First-principles data

With rev-vdW-DF2, we obtain for the TaBr5 adsorbate on the Al termination of Al3Ta(110) with an existing CH3CH(CH2)CH3 adlayer (3.6 CH3CH(CH2)CH3 nm⁻²) (1.4 nm² surface supercell) a Bader net charge Q_ads of -0.17 e, an adsorption-induced work function change of 0.21 eV and a highest unscaled harmonic adsorbate frequency ω_max of 268 cm^-1. Calculations on NMe3 adsorbed on Si(111), with one H on each top Si atom (not dissociated, surface concentration 0.87E14 cm-2) with r2SCAN+rVV10 yield a sum of the net atomic Bader charges over the adsorbate of 0.00 e and a VL shift upon adsorption of -0.22 eV. Calculations on C2 adsorbed on Al/Cu-terminated θ-CuAl2(101) with rev-vdW-DF2 (remark: the surface itself rearranges) yield a Bader net charge Q_ads of -2.40 e, a Δφ on adsorption at 1.41 nm² per adsorbate of -0.05 eV and a highest unscaled harmonic adsorbate frequency ω_max of 1441 cm^-1. With r2SCAN+rVV10, we obtain for MgCp2 adsorbed on fluorinated rutile TiO2(110), with 5.2 terminal F and 5.2 bridging F per nm² (coverage 0.87 per nm², intact) (remark: partly dissociated, with a bond stretched by over 18%; the gap nearly closes, so it's sensitive to the cell and method; the surface is metastable, as it has a lower form) a sum of the net atomic Bader charges over the adsorbate of 0.99 e, a VL shift upon adsorption of -1.27 eV and an adsorbate magnetic moment, Hirshfeld spin analysis, magnitude of 1.00 μB. Calculations on BH2(ads) on Mo(321) with an initial acetylacetonate coverage of 1.8 per nm² (1.67 nm² cell, acac: acetylacetonate) with rev-vdW-DF2 (remark: the layer has a lower arrangement that the search missed) yield a Bader net charge Q_ads of -0.80 e, an adsorption-induced work function change of 0.00 eV and a highest unscaled harmonic adsorbate frequency ω_max of 1849 cm^-1. With r2SCAN+rVV10, we obtain for SiH2(NEt2)2 adsorbed on fluorinated rutile SnO2(110), with 4.7 terminal F and 4.7 bridging F per nm² (not dissociated, surface concentration 0.58E14 cm-2) (remark: the gap nearly closes, so it's sensitive to the cell and method; at best metastable, as a reacted form is lower in r2SCAN+rVV10) a sum of the net atomic Bader charges over the adsorbate of 0.96 e, a VL shift upon adsorption of -2.73 eV and an adsorbate magnetic moment, Hirshfeld spin analysis, magnitude of 0.96 μB. With rev-vdW-DF2, we obtain for RhF6 adsorbed on Si-terminated MnP-type RhSi(011) (axes b < a < c) precovered with 7.6 CH3 per nm² (1.58 nm² surface supercell) (remark: the layer rearranges into a higher form than its reference, and a lower one may exist; the search may have missed a lower arrangement of the layer) a Bader net charge Q_ads of -2.33 e, an adsorption-induced work function change of 1.49 eV and a highest unscaled harmonic adsorbate frequency ω_max of 597 cm^-1. Calculations on ZrCl4 adsorbed on the bare (0001) facet of Re (not dissociated, surface concentration 0.95E14 cm-2) with r2SCAN+rVV10 yield a sum of the net atomic Bader charges over the adsorbate of -0.67 e and a work function change upon adsorption of -0.50 eV. With rev-vdW-DF2, we obtain for Si2H6 adsorbed on Ni-terminated δ-Ni2Si(100) (axes b < a < c) precovered with 5.7 CO per nm² (1.05 nm² cell) (remark: an adsorbate has partly split; it may split as it lands) a Bader net charge Q_ads of 0.35 e, an adsorption-induced work function change of -0.06 eV and a highest unscaled harmonic adsorbate frequency ω_max of 2143 cm^-1. Calculations on OH adsorbed on bare NiO(100) (coverage 0.73 per nm², intact) with r2SCAN+rVV10 (remark: the gap nearly closes, so it's sensitive to the cell and method; no Hubbard U) yield a sum of the net atomic Bader charges over the adsorbate of -0.48 e, a VL shift upon adsorption of 0.30 eV and an adsorbate magnetic moment, Hirshfeld spin analysis, magnitude of 0.37 μB. Calculations on pyridine adsorbed on TiN(111), with a full layer of F in the places of the next N (coverage 1.08 per nm², intact) with r2SCAN+rVV10 (remark: an idealized termination) yield a sum of the net atomic Bader charges over the adsorbate of 0.03 e and a work function change upon adsorption of -0.07 eV. With rev-vdW-DF2, we obtain for Al(C2H5)3F adsorbed on Al/Ru-terminated RuAl(110) (remark: a bond is so stretched that an adsorbate may be little more than its pieces; some starts fell apart, so it may be short-lived) a Bader net charge Q_ads of -0.07 e, a Δφ on adsorption at 1.01 nm² per adsorbate of -0.27 eV and a highest unscaled harmonic adsorbate frequency ω_max of 3005 cm^-1.